tetragonal BaFNaTe (space group P4/nmm) by optB88-vdW -> effective mass of electrons 0.31 m_e
orthorhombic Ga2HgLaPd (space group F222) by BEEF-vdW -> cell volume per atom 22.0 Å^3/atom
monoclinic In4O8Si (space group C2/m) by r²SCAN -> softest optical mode frequency at q = 0 (negative if unstable) -285.0 cm^-1, orientationally averaged electronic relative permittivity εr,∞ 3.990, directionally averaged long-wavelength refractive index 1.998
RuCu2Al2 (space group Cm) by PBEsol -> D(E) averaged from about 0.2 eV below to about 0.2 eV above EF 0.320 states/eV per atom, polycrystalline shear modulus in the Voigt-Reuss-Hill approximation 69.94 GPa, polycrystalline Young's modulus (Hill) 183.9 GPa, directionally averaged bare plasma frequency 3.320 eV, product of resistivity and electron mean free path, averaged over directions 19.85 10⁻¹⁶ Ω m², ν_VRH 0.315
monoclinic CdMg2O4Zn (space group Cm), +1% biaxial strain in the (001) plane, other dimensions held by PBEsol+U -> calculated minimum direct band gap 1.490 eV
monoclinic Ba2S5Sb2 (space group P21/c) by r²SCAN+D3(BJ) -> hole eff. mass (directional harmonic avg.) 0.867 m_e
TaV5W2 (space group I4/mmm) by r²SCAN -> crystallographic density Dx 11.52 g/cm³, mean nearest-neighbour distance 2.659 Å, unit-cell parameter a 6.146 Å, unit cell dimension c 6.132 Å, average nearest-neighbor distance at the 8-coordinate Ta site 2.659 Å
anti-ThCr2Si2-type BiEr2O2 (space group I4/mmm) by r²SCAN -> cell volume per atom 20.5 Å^3/atom
Cu2Al3 (space group P-3m1) by r²SCAN (remark: without LO-TO splitting) -> maximum zone-center phonon frequency (no LO-TO splitting) 361 cm^-1
K2Ag2SeTe (space group P-6m2) by PBEsol -> softest optical mode frequency at q = 0 (negative if unstable) 39.86 cm^-1
Mo6SiAs (space group Pm-3) by r²SCAN -> electron-phonon coupling constant λ 0.527, 300 K electron mean free path 6.099 nm
tetragonal Nb4NiRu5Ti2 (space group I4/mmm) by BEEF-vdW -> D(E) averaged from about 0.4 eV below to about 0.4 eV above EF 0.886 states/eV per atom